{"compound": "MoRu₂H₃", "space_group": "P3m1, #156", "method": "DFT (r2SCAN)", "density [g/cm³]": 10.28, "cohesive energy [eV/atom]": 4.15, "states at Fermi level [per eV per atom]": 0.48}